TASK gives La2SeF2Cl2 (R-3m) (uniaxially strained by +1.2% along [1-100]) a computed smallest valence-to-conduction band gap at the same k-point of 3.850 eV.